Crystal  Symmetry  Functional  K0 [GPa]
Pt2AgAu3  Amm2, No. 38  r2SCAN  174
SrO2  I4/mmm, No. 139  r2SCAN  87
Ti3VC3N  Pm-3m  r2SCAN  287
Ba6La3Cu6Ta3O25  Pmmm, No. 47  r2SCAN  146
Ba2CaIrO6  Fm-3m, No. 225  r2SCAN  122
La2Ni2Si  Cmcm  PBEsol  67
Nb4CoGa  Cmmm, No. 65  r2SCAN  177
Hf2ON2H2  R-3m, No. 166  r2SCAN+D4  78
Na2GeO3  C2/m  r2SCAN  117
Mn8Si  Fmm2  r2SCAN  84
AgCu6O8  Pmn21, No. 31  r2SCAN  99
Zr36Ni11PbN12  Pmm2  r2SCAN  162
B8SbAs7  F-43m, No. 216  r2SCAN  134
Y2WO6  P212121, No. 19  r2SCAN+rVV10  152
TiSeS  P-3m1  r2SCAN+rVV10  39
Mg3Si2Te6  P-31c, No. 163  r2SCAN  33
FrMgSb  P4/nmm, No. 129  r2SCAN  18
ScGaHfSe4  P21/m, No. 11  r2SCAN+rVV10  32
L12 TiRh3  -  r2SCAN  253
Hf2GeB2  P63/mmc  r2SCAN  182
SrIr2As2  P3221  r2SCAN+rVV10  120
W2OsN  P63/mmc, No. 194  r2SCAN  390
Lu2Mg7Sn  P4/mmm, No. 123  r2SCAN  43
Hf7N  P63/mmc, No. 194  PBEsol  130
Li5Zr6PtCu24  P-4m2, No. 115  PBEsol  134
AsSeBr  P21/c  r2SCAN+rVV10  12
Ba2Ni2SnP  Cmc21, No. 36  r2SCAN  55
MgIr2O6  P321, No. 150  r2SCAN  229
Co5Ni3Pt7  Cmmm, No. 65  r2SCAN  220
MgCrO4  Cmcm, No. 63  r2SCAN+U  72
MgZn2Be3Te6  Pna21  r2SCAN+rVV10  53
DyTm3O6  Ia-3, No. 206  r2SCAN  164